{"formula": "CsBaPdO3", "sg": "C2/m, monoclinic", "xc": "r2SCAN", "theoretical minimum direct energy gap [eV]": 0.14}
{"formula": "perovskite NaCoF3", "xc": "HSE06", "theoretical minimum direct energy gap [eV]": 5.11}